Simulation summary

Cs2Ni3S4 (P6_3/mmc, #194), Br_S (site 1 of 2), 1 in every 16 substituted; DFT (PBEsol); substitution energy 0.82 eV
TaNbAsP (Pc, #7), Zr_Ta (site 1 of 2), 1 in every 8 substituted; SG4 (remark: doubtful: it includes the strain energy of another functional's geometry); substitution energy -0.64 eV
RbKAuAs (Ama2), Cd substituting for Au, 1 in 8; DFT (PBEsol) (remark: doubtful); substitution energy 0.98 eV
ScIn2AlN4 (P2/m), S substituting for N (next to 2 Al, 3 In and 1 Sc), 1 in 16; DFT (PBEsol); substitution energy 1.32 eV
Rb2PdSe2 (Immm), Cs substituting for Rb, 1 in 16; r2SCAN+SOC (remark: doubtful: it includes the strain energy of another functional's geometry); substitution energy 0.02 eV
atokite (Pd3Sn), Mn_Pd, 1 in every 24 substituted; DFT (PBEsol) (remark: doubtful); substitution energy 0.60 eV
Ca3SbBr3 (Pm-3m), Sn substituting for Sb, 1 in 4; DFT (r2SCAN); substitution energy 2.52 eV
Zn3In2Ge3N8 (Pm, #6), O_N (site 2 of 8), 1 in every 16 substituted; hybrid DFT (HSE06) (remark: doubtful: it includes the strain energy of another functional's geometry); substitution energy -0.74 eV